First-principles data

The neutral Mg$_{\mathrm{Si}}$ defect in Mg$_2$HfSiO$_6$ in R3, no. 146 (40-atom cell, chemical potentials of the pure elements) was studied in SevenNet-0 (machine-learned potential), where its defect formation energy equals 4.04 eV.
The neutral V$_{\mathrm{Th}}$ defect in ThSc$_3$As$_4$ in Pm$\bar{3}$m, no. 221 (32-atom cell, chemical potentials of the pure elements) was studied in LDA (remark: doubtful: it includes the strain energy of another functional's geometry), where its defect formation energy equals 4.62 eV.